Calculated properties

Formula & Symmetry & System & Method & Remark & Result \\
\hline
the reaction Ir(cyclo[C(CH2)CHCHCHCH])(chd)* → Ir(chd)* + cyclo[C(CH2)CHCHCHCH]* on Ir(111) & - & chd: 1,3-cyclohexadiene & harmonic transition-state theory on r²SCAN+rVV10//rev-vdW-DF2 & the same calculation in rev-vdW-DF2 missed its lab check on barriers; an adsorbate's ring lies on the surface, and has nearly left its metal & log10 kf(200 °C) in s⁻¹ 9.9; log10 kf(300 °C) in s⁻¹ 10.5; log10 kf(400 °C) in s⁻¹ 11.0 \\
F-43m InAs host with calcium incorporated at 1.56% of the indium lattice positions (2.8×10²⁰ cm⁻³) & - & periodic array of neutral dopants, at the undoped r2SCAN+rVV10 lattice, no spin-orbit coupling & DFT (r2SCAN) & not checked against measurements & distance of the Fermi level below the top of the valence band when as many holes are added to the undoped host's rigid bands 0.115 eV; rigid-band density of states at the Fermi level of the undoped host at the same hole concentration 3.7e+21 per eV per cm³ \\
Sb2Te3 & R-3m & tetradymite structure, in tension along [2-1-10], other stresses relaxed & r²SCAN+rVV10 & past the first instability in r2SCAN+rVV10 & true stress at 7.5% elongation 3.53 GPa; true stress at 10% elongation 4.42 GPa; true stress at 12.5% elongation 4.85 GPa; true stress at 13.8% elongation 4.93 GPa; true stress at 15% elongation 5.08 GPa; true stress at 17.5% elongation 5.77 GPa \\
Cl-terminated rutile TiO2(110) with terminal and bridging chlorine coverages of 2.6 and 2.6 nm⁻², respectively & - & etch step *TiCl2 + HF(g) → *TiCl2-F + H (on 1 O), where F is shared with Ti (HF splitting its H-F bond), at a site where one Ti atom starts bonded to O at 1.83, O at 1.84, O at 1.96, O at 2.01, Cl at 2.47, Cl at 2.50 Å, 1.15 nm² cell & RPBE//r²SCAN+rVV10 & not checked against measurements; includes the strain of a crowded layer; other bonds change too; sensitive to the slab's thickness; the product isn't quite the equation's & energy of reaction, separated reactants to product -0.09 eV \\
N-vacancy defect near the interface between Si4O5N2 and Si(001) & - & 3.0 Å into the amorphous Si4O5N2 from interface 2, at a site bonded to 3 Si & DFT (r2SCAN) & one site in one model; the defect moves or rebonds away from this site; its rebonding leaves an atom further out short of a bond; the same calculation in HSE06 missed its lab check & Hubbard U of the defect level, U_eff, with q = 0 as the middle charge state 0.17 eV \\
bare monoclinic ZrO2(-111) & - & surface O atom (bonded to 2 Zr, and to Si of the adsorbate; 0.1 Å above the adsorbate-free surface's top heavy atom) beside reacted SiMe3(OMe) (split into C3H9Si (on O) and CH3O (on Zr)), coverage 0.75 per nm² & r²SCAN+rVV10 & other products may be lower & smallest bond length d(O–Zr) 2.16 angstrom; O-Zr bond length (max) 2.21 angstrom; interatomic distance of the O-Si bond (substrate to adsorbate) 1.65 angstrom \\
Y,V-codoped polar orthorhombic ZrO2 (Pca2₁) with 3.12% Y and 3.12% V on the cation sites & - & stress-free, one quasi-random Zr30YVO64 cell, uniform polarization reversal with the polar and spacer layers swapping roles & r²SCAN+rVV10 & - & VTS per cation 34.10 Å³; computed E_gap (at the transition state) 2.47 eV \\
hydroxylated (0001) surface of hexagonal La2O3 with 10.0 OH groups per square nanometer & - & band of the bend of OH bonded to two La (mixed with the bend of OH bonded to three La; one mode per cell) at the reacting site after the step O-H* + HfCl4 → O-HfCl3* + HCl, 1.2 nm² cell & DFT (PBEsol) & not checked against measurements; one of several forms of this termination; the product may have lower forms; less sure, as it couples to atoms that were held; rough, from few k-points & infrared intensity per cell, sum of the two in-plane polarizations 57 km/mol \\
amorphous In-Zn oxide (In:Zn = 5:1) & - & H atom (of a hydroxyl; nearest O at 0.974 and 1.77 Å; its O has Zn at 1.97 Å (which has 5 O), In at 2.18 Å (5 O)) at interstitial H (charge -1; as a hydroxyl; nearest metals Zn at 2.5 Å, In at 2.6 Å, In at 2.6 Å, In at 2.7 Å and In at 3.1 Å) & HSE06 on r²SCAN geometries & such values missed their lab check, which had only other elements; a learned potential made the glass; it may ionize in a larger cell; metals trap two of the electrons, and in HSE06 such forms are almost never as stable as charge +1; includes a lasting rearrangement of the glass & C_Q(²H) 0.258 MHz; ηQ 0.11 \\
PtAl2 & Fm-3m & Y migration by the vacancy mechanism, on Al's site, paired with a vacancy of Al & PBEsol on r²SCAN geometries & not checked against measurements; may not be converged with the cell's size & impurity–vacancy binding energy (positive if attractive) 0.67 eV \\
Al3Zr & I4/mmm & freestanding NW (wire axis ∥ [100], D = 1.15 nm), D023 structure, 24 atoms per repeat, as Al18Zr6, 300 K, current along the wire & PBEsol on rescaled r²SCAN geometries & not checked against measurements; functionals differ widely on its moments & conductance in the ballistic limit (Fermi energy shifted by -0.2 eV) 3.90 G₀; conductance in the ballistic limit (Fermi energy shifted by -0.1 eV) 2.76 G₀; conductance in the ballistic limit (Fermi energy shifted by +0.1 eV) 3.83 G₀; conductance in the ballistic limit (Fermi energy shifted by +0.2 eV) 4.76 G₀ \\
pristine C54 TiSi2(001) & - & surface Si atom (bonded to 2 Si and 4 Ti, and to Si of the adsorbate; 0.1 Å below the adsorbate-free surface's top heavy atom; one of 2 alike) beside reacted SiCl2 (split into Si (on Si and Ti) and 2 × Cl (on Ti)), coverage 0.64 per nm² & r²SCAN on r²SCAN+rVV10 geometries & the thin slab distorts; the surface is metastable, as it has a lower form; other products may be lower & initial-state Bader charge of Si (no core hole) -0.63 e; final-state partial charge on Si from Bader analysis, including the charge of the core hole -1.26 e; CLS_max − CLS_min for Si 2p3/2 over like atoms (initial state) 0.06 eV \\
amorphous In-Ga-Zn oxide (In:Ga:Zn = 3:1:1) & - & O atom (bonded to 4 In; 3.14 Å from the defect) at interstitial H (charge -1; as a hydroxyl; nearest metals In at 2.6 Å, Zn at 2.8 Å, In at 2.8 Å, In at 2.9 Å and In at 3.0 Å) & DFT (r2SCAN) & not checked against measurements; a learned potential made the glass; it may ionize in a larger cell; metals trap two of the electrons, and in HSE06 such forms are almost never as stable as charge +1; includes a lasting rearrangement of the glass; without the cell's charged background, about 0.2 eV higher per unit of positive charge; with the core hole its sign may differ & ΔEB(O 1s, initial state) with respect to the pristine-film O average -0.45 eV; O 1s binding energy shift in the initial-state approximation, relative to the same atom without the defect -0.43 eV \\
amorphous In-Ga-Zn-O (In:Ga:Zn = 10:1:1) & - & In atom (with a share of the trapped electrons; neighbours O at 2.14, 2.14, 2.17 and 2.20 Å; nearest metal Ga at 2.76 Å; 1.41 Å from the defect) at an O vacancy (charge 0; the missing O was bonded to 2 In, 1 Ga and 1 Zn; nearest metals In at 1.4 Å, Ga at 1.7 Å, In at 2.5 Å, Zn at 2.6 Å and In at 3.5 Å) & HSE06 ΔSCF on r²SCAN geometries & not checked against measurements; a learned potential made the glass & In 3d binding energy relative to the average for indium in the defect-free film -0.68 eV \\
hydroxylated m-HfO2(-111) with 2.3 terminal and 2.3 bridging OH groups per nm² & - & band of the twist of CH2 bonded to C and Ga (mixed with the rock of CH3 bonded to C; the higher in wavenumber of 2 such; one mode per cell) at the reacting site after the step O-H* + GaEt3 → O-GaEt2* + C2H6, 1.3 nm² cell & DFT (PBEsol) & not checked against measurements; the product may have lower forms; rough, from few k-points & infrared intensity per cell, sum of the two in-plane polarizations 1.3 km/mol \\
production of NC4H8⁻ plus InCl2 by dissociative attachment of a free electron to vapor-phase InCl2(NC4H8) & - & ligand: pyrrolidino & CCSD(T)//ωB97X-D3(BJ) & not checked against measurements & thermochemical threshold Eth(0 K) 1.84 eV \\